Computed values

At the GGA-PBEsol level, the (001) surface of CrSi in P213 (9.1 Å film) (remark: doubtful) shows an average DOS within approximately ±0.2 eV of the Fermi level of 1.006 states/eV per atom. According to WC, a (001)-oriented film of aluminum (≈10 Å thick, Al → In substitution at the outermost Al sites) has an average DOS within approximately ±0.2 eV of the Fermi level of 0.426 states/eV per atom. At the GGA-PBE level, the (10-10) surface of Nb2CO in R-3m (3.7-Å-thick slab) shows an average DOS within approximately ±0.2 eV of the Fermi level of 0.448 states/eV per atom. At the vdW-DF level, the (11-20) surface of AlZr in P-6m2 (9.2 Å film) shows an average DOS within approximately ±0.2 eV of the Fermi level of 0.797 states/eV per atom. At the PBE+D3(BJ) level, the (0 1 0) surface of Pb3GeSn2 in Imm2 (7.0-Å-thick slab) shows an average DOS within approximately ±0.2 eV of the Fermi level of 0.629 states/eV per atom. According to GGA-PBE, the (100) surface of CaYAgGe in C2/m (5.5 Å film) has an average DOS within approximately ±0.2 eV of the Fermi level of 0.639 states/eV per atom. At the WC level, a (010) film of NiCu2 (about 11 Å thick, with Fe for the outermost Cu) shows an average DOS within approximately ±0.2 eV of the Fermi level of 0.816 states/eV per atom and a spin polarisation in the vicinity of the Fermi level of -48.28 %. According to LDA, the (100) surface of D022 TaAl3 in I4/mmm (11.5 Å film) has an average DOS within approximately ±0.2 eV of the Fermi level of 0.403 states/eV per atom.